Computed values

deprotonation of [Sc(H2PO4)(H2O)5]²⁺ in water to give [Sc(HPO4)(H2O)5]⁺ and H⁺, ligand, in any protonation state: phosphate by LC-ωPBE-D3(BJ)/SMD//B3LYP-D4 with no outer waters and a literature proton hydration energy (remark: the same calculation in ωB97M-V/SMD missed its lab check; the method's mean absolute error on like measurements is 4.1 log units) => −log₁₀ K_a (T = 25 °C) 2.6
dissociation of aqueous [Hf(HPO4)(H2PO4)(OH)(H2O)3] into [Hf(HPO4)2(OH)(H2O)2]⁻, H⁺ and H2O, ligand, in any protonation state: phosphate by LC-ωPBE-D3(BJ)/SMD//B3LYP-D4 with no outer waters and a literature proton hydration energy (remark: the same calculation in ωB97M-V/SMD missed its lab check; the method's mean absolute error on like measurements is 4.1 log units) => −log₁₀ K_a (T = 25 °C) 1.7
reaction [Ga(C3H4N2)2(H2O)4]³⁺ ⇌ [Ga(C3H4N2)2(OH)(H2O)3]²⁺ + H⁺ in aqueous solution, ligand, in any protonation state: pyrazole by PBE0-D3(BJ)/SMD//B3LYP-D4 with no outer waters and a literature proton hydration energy (remark: the same calculation in ωB97M-V/SMD missed its lab check; the method's mean absolute error on like measurements is 4.1 log units) => −log₁₀ K_a (T = 25 °C) -0.9
dissociation equilibrium [Sc(C6H5O2)(H2O)6]²⁺ ⇄ H⁺ + [Sc(C6H4O2)(H2O)4]⁺ + 2 H2O in aqueous medium, ligand, in any protonation state: catecholate by PBE0-D3(BJ)/SMD//B3LYP-D4 with 12 explicit outer waters (remark: the same calculation in ωB97M-V/SMD missed its lab check; the method's mean absolute error on like measurements is 2.2 log units) => −log₁₀ K_a (T = 25 °C) -7.4
dissociation of aqueous [Ca(C6H4O2)(H2O)6] into [Ca(C6H4O2)(OH)(H2O)4]⁻, H⁺ and H2O, ligand, in any protonation state: catecholate by PBE0-D3(BJ)/SMD//B3LYP-D4 with 12 explicit outer waters (remark: the same calculation in ωB97M-V/SMD missed its lab check; the method's mean absolute error on like measurements is 2.2 log units) => −log₁₀ K_a (T = 25 °C) 10.4
loss of H⁺ and 2 H2O from [LaCl2(H2O)7]⁺ in water to give [LaCl2(OH)(H2O)4] by r2SCAN-D4/SMD//B3LYP-D4 with 12 explicit outer waters (remark: the same calculation in ωB97M-V/SMD missed its lab check; the method's mean absolute error on like measurements is 2.6 log units; a species often fell apart among outer waters) => −log₁₀ K_a (T = 25 °C) 7.7
dissociation of aqueous [WO2(H3SiO4)2(H2O)2] into [WO2(H3SiO4)2(OH)]⁻, H⁺ and H2O, ligand, in any protonation state: silicate by ωB97M-V/SMD//B3LYP-D4 with no outer waters and a literature proton hydration energy (remark: this method missed its lab check; the method's mean absolute error on like measurements is 4.1 log units) => −log₁₀ K_a (T = 25 °C) 0.9, ΔG°_rxn(25 °C) 5.1 kJ mol⁻¹
Ta(C2H3O2)2(OH)3(aq) + H2O = TaO(C2H3O2)2(OH)2(H2O)⁻ + H⁺, ligand, in any protonation state: acetate by ωB97M-V/SMD//B3LYP-D4 with 12 explicit outer waters (remark: this method missed its lab check; the method's mean absolute error on like measurements is 1.6 log units) => −log₁₀ K_a (T = 25 °C) 2.0, ΔG°_rxn(25 °C) 11.4 kJ mol⁻¹
dissociation of aqueous [WOF(OH)2(H2O)2] into [WOF(OH)3]⁻, H⁺ and H2O by LC-ωPBE-D3(BJ)/SMD//B3LYP-D4 with no outer waters and a literature proton hydration energy (remark: the same calculation in ωB97M-V/SMD missed its lab check; the method's mean absolute error on like measurements is 4.1 log units) => −log₁₀ K_a (T = 25 °C) 1.7
reaction [Ru(C2H7NO)2(H2O)2]³⁺ ⇌ [Ru(C2H6NO)(C2H7NO)(H2O)2]²⁺ + H⁺ in aqueous solution, ligand, in any protonation state: ethanolamine by r2SCAN-D4/SMD//B3LYP-D4 with no outer waters and a literature proton hydration energy (remark: the same calculation in ωB97M-V/SMD missed its lab check; the method's mean absolute error on like measurements is 4.0 log units) => −log₁₀ K_a (T = 25 °C) -6.9
formation of neutral [Pd(CH2N5)(OH)(H2O)2] and H⁺ from the [Pd(CH3N5)(OH)(H2O)2]⁺ cation in water, ligand, in any protonation state: 5-aminotetrazolate by r2SCAN-D4/SMD//B3LYP-D4 with 12 explicit outer waters (remark: the same calculation in ωB97M-V/SMD missed its lab check; the method's mean absolute error on like measurements is 2.6 log units) => −log₁₀ K_a (T = 25 °C) 4.2
protolytic equilibrium [Sn(C6H4O2)(OH)2(H2O)2] ⇌ [Sn(C6H4O2)(OH)3(H2O)]⁻ + H⁺ in aqueous medium, ligand, in any protonation state: catecholate by r2SCAN-D4/SMD//B3LYP-D4 with no outer waters and a literature proton hydration energy (remark: the same calculation in ωB97M-V/SMD missed its lab check; the method's mean absolute error on like measurements is 4.0 log units) => −log₁₀ K_a (T = 25 °C) 2.4
reaction [Mg(C6H5O7)(H2O)3]⁻(aq) ⇌ [Mg(C6H5O7)(OH)(H2O)2]²⁻(aq) + H⁺(aq), ligand, in any protonation state: citrate by PBE0-D3(BJ)/SMD//B3LYP-D4 with 12 explicit outer waters (remark: the same calculation in ωB97M-V/SMD missed its lab check; the method's mean absolute error on like measurements is 2.2 log units) => −log₁₀ K_a (T = 25 °C) 12.5
deprotonation of [Au(C2H3O2)(H2O)3]²⁺ in water to give [Au(C2H3O2)(OH)(H2O)2]⁺ and H⁺, ligand, in any protonation state: acetate by ωB97M-V/SMD//B3LYP-D4 with 12 explicit outer waters (remark: this method missed its lab check; the method's mean absolute error on like measurements is 1.6 log units) => −log₁₀ K_a (T = 25 °C) -4.4, ΔG°_rxn(25 °C) -25.4 kJ mol⁻¹
formation of neutral [Ru(CH2N5)(CH3N5)(OH)2(H2O)2] and H⁺ from the [Ru(CH3N5)2(OH)2(H2O)2]⁺ cation in water, ligand, in any protonation state: 5-aminotetrazolate by PBE0-D3(BJ)/SMD//B3LYP-D4 with 12 explicit outer waters (remark: the same calculation in ωB97M-V/SMD missed its lab check; the method's mean absolute error on like measurements is 2.2 log units) => −log₁₀ K_a (T = 25 °C) 0.2
the aqueous equilibrium [Mn(C3H2O4)(H2O)4] + H2O ⇌ [Mn(C3H2O4)(OH)(H2O)4]⁻ + H⁺, ligand, in any protonation state: malonate by r2SCAN-D4/SMD//B3LYP-D4 with 12 explicit outer waters (remark: the same calculation in ωB97M-V/SMD missed its lab check; the method's mean absolute error on like measurements is 2.6 log units) => −log₁₀ K_a (T = 25 °C) 9.7
equilibrium [Ru(C2H7NO)(H2O)4]²⁺ + H2O ⇌ [Ru(C2H7NO)(OH)(H2O)4]⁺ + H⁺ in aqueous solution, ligand, in any protonation state: ethanolamine by LC-ωPBE-D3(BJ)/SMD//B3LYP-D4 with no outer waters and a literature proton hydration energy (remark: the same calculation in ωB97M-V/SMD missed its lab check; the method's mean absolute error on like measurements is 4.1 log units) => −log₁₀ K_a (T = 25 °C) 13.9
the aqueous equilibrium [Ce(C4H4O6)(H2O)6]⁺ + H2O ⇌ [Ce(C4H4O6)(OH)(H2O)6] + H⁺, ligand, in any protonation state: L-tartrate by ωB97M-V/SMD//B3LYP-D4 with 12 explicit outer waters (remark: this method missed its lab check; the method's mean absolute error on like measurements is 1.6 log units) => −log₁₀ K_a (T = 25 °C) 6.1, ΔG°_rxn(25 °C) 34.5 kJ mol⁻¹
formation of neutral [Ce(C2H5O7P2)(H2O)6] and H⁺ from the [Ce(C2H6O7P2)(H2O)6]⁺ cation in water, ligand, in any protonation state: 1-hydroxyethane-1,1-diphosphonate by LC-ωPBE-D3(BJ)/SMD//B3LYP-D4 with no outer waters and a literature proton hydration energy (remark: the same calculation in ωB97M-V/SMD missed its lab check; the method's mean absolute error on like measurements is 4.1 log units) => −log₁₀ K_a (T = 25 °C) 4.5
the aqueous equilibrium [Au(C3H4N2)(H2O)3]³⁺ ⇌ [Au(C3H4N2)(OH)(H2O)2]²⁺ + H⁺, ligand, in any protonation state: pyrazole by ωB97M-V/C-PCM//B3LYP-D4 with no outer waters and a literature proton hydration energy (remark: the same calculation in ωB97M-V/SMD missed its lab check) => −log₁₀ K_a (T = 25 °C) -28.1
formation of neutral [Hg(C2H3O2)(OH)(H2O)2] and H⁺ from the [Hg(C2H3O2)(H2O)3]⁺ cation in water, ligand, in any protonation state: acetate by ωB97M-V/SMD//B3LYP-D4 with no outer waters and a literature proton hydration energy (remark: this method missed its lab check; the method's mean absolute error on like measurements is 4.1 log units) => −log₁₀ K_a (T = 25 °C) -1.6, ΔG°_rxn(25 °C) -9.3 kJ mol⁻¹
Ca(C2H6O7P2)(H2O)5(aq) + H2O = Ca(C2H5O7P2)(H2O)6⁻ + H⁺, ligand, in any protonation state: 1-hydroxyethane-1,1-diphosphonate by LC-ωPBE-D3(BJ)/SMD//B3LYP-D4 with no outer waters and a literature proton hydration energy (remark: the same calculation in ωB97M-V/SMD missed its lab check; the method's mean absolute error on like measurements is 4.1 log units) => −log₁₀ K_a (T = 25 °C) 12.0
the aqueous equilibrium [Hg(C2HO4)(H2O)5]⁺ ⇌ [Hg(C2O4)(H2O)3] + 2 H2O + H⁺, ligand, in any protonation state: oxalate by r2SCAN-D4/SMD//B3LYP-D4 with no outer waters and a literature proton hydration energy (remark: the same calculation in ωB97M-V/SMD missed its lab check; the method's mean absolute error on like measurements is 4.0 log units) => −log₁₀ K_a (T = 25 °C) -0.4
dissociation of [Hf(H3SiO4)(OH)(H2O)5]²⁺ into [Hf(H3SiO4)(OH)2(H2O)3]⁺, H2O and H⁺ in water, ligand, in any protonation state: silicate by ωB97M-V/SMD//B3LYP-D4 with 12 explicit outer waters (remark: this method missed its lab check; the method's mean absolute error on like measurements is 1.6 log units) => −log₁₀ K_a (T = 25 °C) -0.1, ΔG°_rxn(25 °C) -0.6 kJ mol⁻¹